Task: estimate the r²SCAN result for monoclinic PbTl<sub>2</sub>ICl<sub>3</sub> (space group Cm, No. 8) (remark: doubtful: it relaxed to a cell whose proportions differ from the given one's by over 8%).
Answer: calculated band gap 3.13 eV

Task: estimate the r²SCAN result for tetragonal CuSrSi (space group P4/nmm, No. 129) (on the lattice of SrIrSi).
Answer: calculated band gap 0.00 eV

In the lab, ZnO (P63mc) shows a band gap of 3.2 eV (bulk).
Task: estimate the r²SCAN result for wurtzite zinc oxide (space group P6<sub>3</sub>mc, No. 186).
Answer: calculated band gap 1.24 eV

Task: estimate the HSE result for BeZn3S4 (space group R3m) (+1.6% uniaxial strain along [1-100]).
Answer: calculated band gap 3.76 eV

Task: estimate the HSE result for CaSc2Ru (space group P4/mmm).
Answer: calculated band gap 0.00 eV

Task: estimate the HSE result for tetragonal Ru<sub>3</sub>Ta<sub>2</sub>Y (space group P4/mmm, No. 123).
Answer: calculated band gap 0.00 eV

Task: estimate the WC result for hexagonal HfC<sub>2</sub> (space group P6/mmm, No. 191).
Answer: calculated band gap 0.00 eV

Q: What does DFT-LDA give for tetragonal tricopper silicide (space group I4/mmm, No. 139)?
A: The calculated band gap is 0.00 eV.